rhombohedral intermetallic Ti₃Nb₃Sn₂ (R32) | DFT-r2SCAN | quadrupole coupling size (Nb): 58.3 MHz | highest NQR line (Nb): 9.72 MHz | field gradient Vzz (Sn): 0.16 ×10²¹ V/m² | field gradient's asymmetry (Sn): 0.00
rhombohedral sodium lead scandium oxide (NaPb₂ScO₆) (R3) | DFT-r2SCAN | quadrupole coupling size (Sc): 10.4 MHz | highest NQR line (Sc): 2.23 MHz
Hf2NbTe2 (I4/mmm) | r²SCAN+rVV10 | quadrupole coupling size (Nb): 77.1 MHz | highest NQR line (Nb): 12.8 MHz | field gradient Vzz (Te): 9.68 ×10²¹ V/m² | field gradient's asymmetry (Te): 0.00
LaCeTi2O6 (Pmn21) | r²SCAN+U | quadrupole coupling size (Ti): 37.9 MHz | highest NQR line (Ti): 7.70 MHz
Sc8Ru2Ga (Imm2) | DFT-r2SCAN | quadrupole coupling size (Ga): 10.1 MHz | highest NQR line (Ga): 5.53 MHz
monoclinic intermetallic Mg₂In₃Bi₂ (C2/m) | r²SCAN+rVV10 | quadrupole coupling size (Bi): 283 MHz | highest NQR line (Bi): 45.8 MHz
tetragonal intermetallic Ti₂AuZn (P4/mmm) | DFT-r2SCAN | quadrupole coupling size (Zn): 12.8 MHz | highest NQR line (Zn): 3.85 MHz
CaNiGe (P4/nmm) | DFT-r2SCAN | quadrupole coupling size (Ni): 1.29 MHz | highest NQR line (Ni): 0.643 MHz | field gradient Vzz (Ge): 1.81 ×10²¹ V/m² | field gradient's asymmetry (Ge): 0.00 | quadrupole coupling size (Ge): 8.58 MHz | highest NQR line (Ge): 1.43 MHz
tetragonal intermetallic ScVRu₂ (P4/mmm) | DFT-r2SCAN | quadrupole coupling size (V): 0.160 MHz | highest NQR line (V): 0.034 MHz | field gradient Vzz (Ru): 2.68 ×10²¹ V/m² | field gradient's asymmetry (Ru): 0.53 | quadrupole coupling size (Ru): 29.8 MHz | highest NQR line (Ru): 8.50 MHz
tetragonal lanthanum magnesium ruthenium germanide (LaMgRu₂Ge₂) (P4mm) | DFT-r2SCAN | quadrupole coupling size (Mg): 1.51 MHz | highest NQR line (Mg): 0.453 MHz | field gradient Vzz (Ru): 4.85 ×10²¹ V/m² | field gradient's asymmetry (Ru): 0.29 | quadrupole coupling size (Ru): 53.9 MHz | highest NQR line (Ru): 15.9 MHz
InCrTeO6 (P-31c) | r²SCAN+U | quadrupole coupling size (O): 6.64 MHz | highest NQR line (O): 1.78 MHz
TlCd2InCl6 (C2/c) | r²SCAN+rVV10 | quadrupole coupling size (In): 36.3 MHz | highest NQR line (In): 5.86 MHz
tetragonal barium strontium niobium oxide (BaSrNb₂O₆) (P4/mmm) | DFT-r2SCAN | quadrupole coupling size (Sr): 2.18 MHz | highest NQR line (Sr): 0.364 MHz | field gradient Vzz (Nb): -0.37 ×10²¹ V/m² | field gradient's asymmetry (Nb): 0.00 | quadrupole coupling size (Nb): 2.90 MHz | highest NQR line (Nb): 0.483 MHz
tetragonal lanthanum molybdenum manganese silicide (LaMoMnSi₂) (I-4m2) | DFT-r2SCAN | quadrupole coupling size (Mo): 3.02 MHz | highest NQR line (Mo): 0.906 MHz | field gradient Vzz (Mn): 3.04 ×10²¹ V/m² | field gradient's asymmetry (Mn): 0.00 | quadrupole coupling size (Mn): 24.3 MHz | highest NQR line (Mn): 7.28 MHz
tetragonal intermetallic Mg₂ZrAu₃ (P4/mmm) | DFT-r2SCAN | quadrupole coupling size (Zr): 5.34 MHz | highest NQR line (Zr): 1.60 MHz
orthorhombic zirconium aluminum silicide (Zr₂AlSi₂) (Immm) | DFT-r2SCAN | quadrupole coupling size (Al): 5.88 MHz | highest NQR line (Al): 1.62 MHz | field gradient Vzz (Si): 2.59 ×10²¹ V/m² | field gradient's asymmetry (Si): 0.93
monoclinic zirconium titanium carbide (Zr₂Ti₂C₃) (C2/m) | DFT-r2SCAN | quadrupole coupling size (Ti): 36.1 MHz | highest NQR line (Ti): 7.59 MHz
tetragonal calcium palladium antimonide (CaPd₉Sb₂) (P4/mmm) | DFT-r2SCAN | quadrupole coupling size (Sb): 15.4 MHz | highest NQR line (Sb): 4.61 MHz
SrPdInGa (R3m) | DFT-r2SCAN | quadrupole coupling size (Pd): 123 MHz | highest NQR line (Pd): 36.8 MHz | field gradient Vzz (In): 2.60 ×10²¹ V/m² | field gradient's asymmetry (In): 0.00 | quadrupole coupling size (In): 48.6 MHz | highest NQR line (In): 8.09 MHz
Mg14MnTiO16 (Pmmm) | r²SCAN+U | quadrupole coupling size (Ti): 31.5 MHz | highest NQR line (Ti): 6.75 MHz
triclinic C₇H₁₂ClCuN₅O₆ (P-1) | r²SCAN+rVV10 | quadrupole coupling size (Cl): 20.0 MHz | highest NQR line (Cl): 10.1 MHz
hexagonal intermetallic Hf₃Zr₃FeGa₂ (P-62m) | DFT-r2SCAN | quadrupole coupling size (Zr): 8.84 MHz | highest NQR line (Zr): 2.59 MHz | field gradient Vzz (Fe): 8.16 ×10²¹ V/m² | field gradient's asymmetry (Fe): 0.01 | field gradient Vzz (Ga): 9.77 ×10²¹ V/m² | field gradient's asymmetry (Ga): 0.00
LaTiSbO6 (P-31c) | DFT-r2SCAN | quadrupole coupling size (Ti): 7.08 MHz | highest NQR line (Ti): 1.52 MHz | field gradient Vzz (Sb): 1.67 ×10²¹ V/m² | field gradient's asymmetry (Sb): 0.00 | quadrupole coupling size (Sb): 22.0 MHz | highest NQR line (Sb): 6.59 MHz
rhombohedral calcium thorium chloride (CaThCl₆) (R-3) | r²SCAN+rVV10 | quadrupole coupling size (Th): 232 MHz | highest NQR line (Th): 69.7 MHz | field gradient Vzz (Cl): 4.71 ×10²¹ V/m² | field gradient's asymmetry (Cl): 0.34 | quadrupole coupling size (Cl): 9.31 MHz | highest NQR line (Cl): 4.74 MHz